Computed values

r2SCAN with half a core hole run on am-InGaZnO4, O atom (of a hydroxyl; neighbours In at 2.09 Å (which has 5 O), Zn at 2.09 Å (4 O), In at 2.27 Å (6 O); H at 1.001 Å; 1.0 Å from the defect) at interstitial H (charge +1; as a hydroxyl; nearest metals In at 2.4 Å, In at 2.7 Å, Zn at 2.8 Å, Ga at 2.8 Å and In at 2.9 Å) (remark: such values missed their lab check; a learned potential made the glass) finished: shift of the onset of the O K-edge absorption (relative to the same atom without the defect) = 2.10 eV, shift of the centroid of the O K-edge absorption (relative to the same atom without the defect) = 1.40 eV